Computed values

crystal & space group & system & functional & result & lab value \\
\hline
ilmenite-type manganese metagermanate & - & transition: Néel & r2SCAN+U fit to orders, Monte Carlo & Néel temperature by the fit to orders 86 K & Néel temperature 120 K (ilmenite, magnetic susceptibility) \\
GaNbSb & P4/nmm & - & r2SCAN meta-GGA & net magnetic moment 0.0 μB per atom & - \\
MgLa$_2$Ge$_2$ & P4/mbm & - & DFT (PBE) & volume 26 Å³ per atom & - \\
barite-type potassium chlorate(VII) & - & - & diffusion Monte Carlo on cohesion (with LDA's fixed nodes, against r2SCAN) & correction by diffusion Monte Carlo to the cohesive energy -0.22 eV per atom & - \\
Sc$_2$Si & Fm$\bar{3}$m & - & DFT (PBE) & net magnetic moment 0.0 μB per atom & - \\
PtHfSi & Pnma & - & DFT (PBE) & formation energy -1.1 eV per atom & - \\
beryllium sulphate (BeSO$_4$) & Cc & - & G0W0@r2SCAN & least direct gap by G0W0 from r2SCAN 10.87 eV; excess of the least direct gap over the band gap by G0W0 from r2SCAN 0.06 eV & - \\
barium manganese carbonate (BaMn(CO$_3$)$_2$) & R$\bar{3}$c & - & r2SCAN meta-GGA & density 4.02 g/cm³; energy above competing phases 11 meV/atom; cohesive energy 5.84 eV/atom & - \\